DFT results

Crystal & Space group & System & Theory & Remark & Highest Γ-point phonon frequency [cm⁻¹] \\
\hline
LiYbSn & P6̄m2, no. 187 & - & MACE-MPA-0 (machine-learned potential) & without LO-TO splitting & 327 \\
SnS2 & - & sheet, -2.4% biaxial strain in its plane & r2SCAN meta-GGA & without LO-TO splitting & 379 \\
Sc₂FeAl₄Ga₂ & I4/mmm, no. 139 & - & SevenNet-l3i5 (machine-learned potential) & without LO-TO splitting & 362 \\
Na₂SnTe₃ & Cmc2₁, no. 36 & - & PET-MAD-S 1.6 (machine-learned potential) & without LO-TO splitting & 202 \\
HgZnSSe & P63mc & - & Stillinger-Weber (force field) & without LO-TO splitting & 409 \\
Co2Pd2Cu3 & Imm2 & - & PET-OMat-S (machine-learned potential) & without LO-TO splitting & 236 \\
Ni₄Cu₃In₃ & P2/m, no. 10 & - & DFT (PBEsol) & without LO-TO splitting & 274 \\
C12H8AgN5O3 & C2 & - & r²SCAN+D3(BJ) & without LO-TO splitting & 3224 \\
BaTiIrGa & F4̄3m, no. 216 & - & PET-OMAD-S (machine-learned potential) & without LO-TO splitting & 180 \\
Na6HgSn2 & C2/m & - & MACE-MPA-0 (machine-learned potential) & doubtful: it relaxed to a cell whose proportions differ from the given one's by over 8%; without LO-TO splitting & 170 \\
Ba₆Mo₂N₆O & R3̄, no. 148 & - & PET-OMat-S (machine-learned potential) & without LO-TO splitting & 799 \\
C₆H₇IO₃ & P1, no. 1 & - & rVV10 & without LO-TO splitting & 3099 \\
Sr₂SeI₂ & R3̄m, no. 166 & - & DFT-LDA & without LO-TO splitting & 175 \\
Li3NbO4 & I-42m & - & MACE-MPA-0+D3(BJ) (machine-learned potential) & without LO-TO splitting & 768 \\
ZrFe₂Ge & Fm3̄m, no. 225 & - & DFT-LDA & without LO-TO splitting & 266 \\
Cs₂PbClI₃ & Immm, no. 71 & - & PET-OMat-S (machine-learned potential) & without LO-TO splitting & 97 \\
WNi₂ & C2/m, no. 12 & - & HSE06 hybrid DFT & without LO-TO splitting & 253 \\
La₃Rh₄Si₄ & Immm, no. 71 & - & PET-OMAD-S (machine-learned potential) & without LO-TO splitting & 377 \\
C₁₄H₁₆N₂O₆ & P1̄, no. 2 & at a pressure of 2 GPa & rVV10 & without LO-TO splitting & 3521 \\
Fe₂ZrSn₂ & I4/mmm, no. 139 & - & PET-OMat-S (machine-learned potential) & without LO-TO splitting & 225 \\
MgZn₃SeTe₃ & Amm2, no. 38 & - & PET-OMat-S (machine-learned potential) & without LO-TO splitting & 283 \\
YSiNO₂ & Imma, no. 74 & - & SevenNet-l3i5 (machine-learned potential) & without LO-TO splitting & 852 \\
PdAuAgIn & F-43m & - & MACE-MPA-0 (machine-learned potential) & without LO-TO splitting & 140 \\
Pb₃ZnSe₃Te & Pmm2, no. 25 & - & DFT (PBEsol) & without LO-TO splitting & 187 \\
Pb₄PSbBr₂ & P2/m, no. 10 & - & PET-OMat-S (machine-learned potential) & without LO-TO splitting & 189 \\
Pb3SeO6 & R-3 & - & DFT (PBEsol) & without LO-TO splitting & 615 \\
Hf₂ZrN & Cmmm, no. 65 & - & DFT (PBEsol) & without LO-TO splitting & 633 \\
Li₄Sn₂S₅O & Cm, no. 8 & - & SevenNet-0 (machine-learned potential) & without LO-TO splitting & 398 \\
ScInB₂N₄ & P4/mmm, no. 123 & - & PET-MAD-S 1.6 (machine-learned potential) & without LO-TO splitting & 742 \\
Mg₂Cd₂ZnSe₅ & Imm2, no. 44 & - & DFT (PBEsol) & without LO-TO splitting & 323 \\
ZrTi₂Mo & P4/mmm, no. 123 & - & EAM (force field) & doubtful: it relaxed to a cell whose proportions differ from the given one's by over 8%; without LO-TO splitting & 246 \\
Ti3Co2Cu2 & I4/mmm & - & MACE-MPA-0 (machine-learned potential) & without LO-TO splitting & 288 \\